DFT results

InGaP2 [R-3m], (11-20) surface, 8.0 Å film | WC | ionization energy: 4.86 eV
MnSb2O6 [P-31m], (11-20) surface, 5.2 Å film | r²SCAN (remark: doubtful: the cell's symmetry or starting geometry may have kept it from a lower structure) | ionization energy: 6.04 eV
Sn4PtS8Se2 [Cm], atomically thin sheet, 1 ML | optB88-vdW | ionization energy: 6.54 eV
Ga6Se5S, Te dopant on a Se site (site 4 of 5) in a sheet, substitution level 1/15 | PBEsol+D3(BJ) (remark: doubtful) | ionization energy: 5.72 eV
InGa4As2Sb3 (100) [I-4m2], t_film = 4.3 Å | HISS | ionization energy: 5.19 eV
Cs2AuBr7 [I4/mmm], (100) surface, 4.0 Å film | BLYP | ionization energy: 4.97 eV
ordered Ga0.5Al0.5P (100) [C2/m], t_film = 6.4 Å | r²SCAN | ionization energy: 5.79 eV
AsSeCl, sheet | TASK | ionization energy: 6.01 eV
Ba3Ni2O6 (101) [I4/mmm], t_film = 3.8 Å | HSE06 | ionization energy: 4.92 eV
SnGe4Se4Te (11-20) [R3m], t_film = 4.0 Å | GGA-PBEsol | ionization energy: 4.94 eV
Pb2CdSn2S5 (11-20) [R-3m], t_film = 4.1 Å | r²SCAN | ionization energy: 4.99 eV
Fr5HF4 (100) [I4/m], t_film = 9.7 Å | HSE06 | ionization energy: 3.50 eV
Lu2ZrO5 [Cmcm], (001) surface, 10.7 Å film | rev-vdW-DF2 | ionization energy: 4.75 eV
CaHOF (010) [Pmn21], t_film = 11.1 Å | HSE06 | ionization energy: 7.88 eV
CoTeBr [C2/m], atomically thin sheet, 2-layer slab | HSE06 | ionization energy: 5.80 eV
In5PAs2Sb2 [I-4m2], (100) surface, 6.6 Å film | HSE03 | ionization energy: 4.83 eV
Ac4CoCl5 [Immm], (100) surface, 4.0 Å film | r²SCAN | ionization energy: 2.61 eV
RbKCaH4 (100) [I4mm], t_film = 6.6 Å | HSE12s | ionization energy: 4.57 eV
TlO3Cl (11-20) [R3m], t_film = 6.0 Å | GGA-PBEsol | ionization energy: 6.73 eV
RbSbO2 (001) [C2/c], t_film = 9.3 Å | r²SCAN | ionization energy: 4.53 eV
KHgSe (001) [C2/m], t_film = 21.7 Å | HSE06@PBE | ionization energy: 3.63 eV
Sr2OTe (110) [Cmcm], t_film = 16.2 Å | MS-B86bl | ionization energy: 4.22 eV
TeO2 [Ima2], (100) surface, 10.4 Å film | HSE06 (remark: doubtful: the cells may differ in a second way, such as a distortion that only some of them made, so their differences needn't come from the stated change) | ionization energy: 7.53 eV
BiSb2GaTe6 [Cm], atomically thin sheet, 3-layer slab | HSE03 | ionization energy: 4.97 eV